Computed values

Ca2 Fe1 Ir1 O6 (P2₁/c)
functional: HSE06
theoretical direct band gap: 1.44 eV

Fr2NaGaF6 (R-3m)
functional: HSE06
theoretical direct band gap: 8.03 eV
bandgap calculated with spin–orbit coupling (SOC): 7.44 eV
theoretical direct band gap with SOC: 7.44 eV